DFT results

Compound; Space group; Case; Theory; Remark; E_surf [J/m^2]
Co3Fe3Ni(110) surface; I4mm, No. 107; 8.7 Å thick film; PET-OMat-S (machine-learned potential); -; 2.53
AuPtW(100) surface; P4/nmm, No. 129; 9.7 Å thick film; r2SCAN; -; 2.19
Ni2W(10-10) surface; P6/mmm, No. 191; 7.0 Å thick film; HISS; doubtful: it includes the strain energy of another functional's geometry; 2.90
HgO3Zn2(010) surface; Fdd2, No. 43; 10.2 Å thick film; PBEsol; -; 0.60
SrLaCo; Cmcm; (001) surface, 7.9 Å film; HSE06; doubtful: it includes the strain energy of another functional's geometry; 0.52
SrAu2Ga2Sn; P-3m1; (11-20) surface, 9.0 Å film; HSE12s; doubtful: it includes the strain energy of another functional's geometry; 0.61
K2SnBr4; C2/m; (100) surface, 12.4 Å film; PBEsol; -; 0.12
Al2C2La(10-11) surface; P-3m1, No. 164; 8.2 Å thick film; MACE-MPA-0 (machine-learned potential); -; 1.09
NiO4V(110) surface; C2/c, No. 15; 13.6 Å thick film; BLYP; doubtful: it includes the strain energy of another functional's geometry; 0.69
CaSb; P63/mmc; (10-10) surface, 16.4 Å film; MS-PBEl; doubtful: the cells may differ in a second way, such as a distortion that only some of them made, so their differences needn't come from the stated change; 0.39
Bi2RhY(100) surface; P4/nmm, No. 129; 6.8 Å thick film; PET-MAD-S 1.6 (machine-learned potential); -; 0.73
Mg2HfGa5; I4/mmm; (100) surface, 8.0 Å film; PBEsol; -; 1.03
Ge2Ni(111) surface; Fm-3m, No. 225; 13.1 Å thick film; PBEsol; -; 0.92
PtZn2Zr(110) surface; F-43m, No. 216; 8.9 Å thick film; SevenNet-l3i5 (machine-learned potential); -; 0.71
Ag5Au(110) surface; P4/mmm, No. 123; 4.1 Å thick film; HISS; doubtful: it includes the strain energy of another functional's geometry; 0.92
KCN; Pmmn; (001) surface, 10.5 Å film; r2SCAN; -; 0.32
Au3Ga2Y(110) surface; C2/m, No. 12; 8.5 Å thick film; mBEEF; doubtful: it includes the strain energy of another functional's geometry; 1.04
Mn; Cmcm; (010) surface, 13.7 Å film; PBEsol; -; 3.56
Ag3Pd(100) surface; Pmmn, No. 59; 11.6 Å thick film; optB86b-vdW; doubtful: it includes the strain energy of another functional's geometry; 1.22
CuPt5(110) surface; C2/m, No. 12; 5.3 Å thick film; HSEsol; doubtful: it includes the strain energy of another functional's geometry; 2.26
Fe7Zr6(10-11) surface; R-3m, No. 166; 4.2 Å thick film; EAM (force field); -; 2.64
Ba3MnN3(0001) surface; P63/m, No. 176; 13.6 Å thick film; BLYP; doubtful: it includes the strain energy of another functional's geometry; 0.44
BiCdSb(11-20) surface; P3m1, No. 156; 8.5 Å thick film; PBEsol; -; 0.43
AgBaBiTe3(010) surface; P21/m, No. 11; 9.0 Å thick film; PBEsol; -; 0.41
perovskite O3VY(100) surface; Pnma, No. 62; 11.2 Å thick film; r2SCAN; -; 1.50
HfNiSi2Ta(010) surface; C2/m, No. 12; 5.7 Å thick film; r2SCAN; -; 2.57
Co4PdNi; P-6m2; (11-20) surface, 7.6 Å film; r2SCAN; -; 2.16
CZr3(11-20) surface; R-3m, No. 166; 4.9 Å thick film; LDA; doubtful: it includes the strain energy of another functional's geometry; 2.28
GeIr2LaP(100) surface; P4/nmm, No. 129; 6.2 Å thick film; PBEsol; -; 1.38
InMgSc2(110) surface; Pmmm, No. 47; 7.7 Å thick film; HSE06; doubtful: it includes the strain energy of another functional's geometry; 1.16
C4NbSiTa2(11-20) surface; P3m1, No. 156; 4.9 Å thick film; SOGGA; doubtful: it includes the strain energy of another functional's geometry; 2.10
HgZn2Se2Te; P3m1; (11-20) surface, 6.3 Å film; HISS; doubtful: it includes the strain energy of another functional's geometry; 0.29